| Formula | Symmetry | Case | Functional | Result |
|---|---|---|---|---|
| T2-Ta5B2Si | - | neutral boron-on-silicon antisite, 32-atom supercell | r²SCAN-L | N(E) within ~0.4 eV of EF 0.383 states/eV per atom |
| CuInCrS4 | #74 | substitutional silver on the copper site, 1 out of 4 | TM | N(E) within ~0.4 eV of EF 0.558 states/eV per atom; degree of spin polarisation around EF 44.40 %; total magnetic moment per cell 8.445 μB; maximum site-projected spin moment 2.771 μB |
| BaAu2Sn | #194 | substitutional indium on the tin site, 1 out of 8 | DFT (PBEsol) | N(E) within ~0.4 eV of EF 0.505 states/eV per atom |
| TiAl7 | #225 | neutral titanium vacancy, 32-atom supercell | HSEsol | N(E) within ~0.4 eV of EF 0.428 states/eV per atom |